Simulation summary

The (10-10) surface of hexagonal Ag3Au2Y3 (P-62m, hexagonal) (19.1 Å slab) was studied in DFT (r2SCAN), where its mean distance to the closest neighbouring atom equals 2.920 Å, its distance between the top and bottom atomic planes of the slab equals 17.43 Å and its minimum interatomic distance equals 2.864 Å.
Within r2SCAN+rVV10, a Sn-on-P substitution in hexagonal AlHPRb (P63mc, hexagonal) (on 1 of 18 sublattice sites) is found to have a M_tot per cell of 1 μB and a maximum site-projected spin moment of 0.251 μB.
Within hybrid DFT (HSE06), a (311) film of Li2O (about 14 Å thick, with Na for the outermost Li) is found to have an ionization potential (IP) of 3.48 eV.
Neutral Si on the Ni site in orthorhombic Ni2SiSr (Pmmn, orthorhombic) (32-atom host supercell) was studied in MGGAC, where its density of states N(E) averaged over approximately EF ± 0.4 eV equals 0.461 states/eV per atom.
Within DFT (r2SCAN), the (10-10) surface of hexagonal HgLaPd (P-62m, hexagonal) (13.4 Å slab) is found to have a density of states N(E) averaged over approximately EF ± 0.2 eV of 0.750 states/eV per atom.
A Cu-on-Mn substitution (7-fold site) in hexagonal Ge2LaMn3 (P63/mmc, hexagonal) (4.17% Cu doping) was studied in DFT (r2SCAN) (remark: doubtful: the cells may be in different spin or electronic states, so their differences needn't come from the stated change), where its density of states N(E) averaged over approximately EF ± 0.4 eV equals 0.721 states/eV per atom, its near-EF spin polarization equals -25.48 % and its M_tot per cell equals 70.1 μB.
The (10-10) surface of La6In2Al (P-62m) (21.9 Å film) was studied in DFT (r2SCAN), where its E_surf equals 0.88 J/m².
tetragonal AsBiGa2Sn4 (I-4, tetragonal) was studied in r2SCAN+SOC, where its density of states N(E) averaged over approximately EF ± 0.4 eV equals 0.100 states/eV per atom and its mixing energy relative to GaSn2Bi and GaSn2As in the I-42d structure equals 14.55 meV per atom.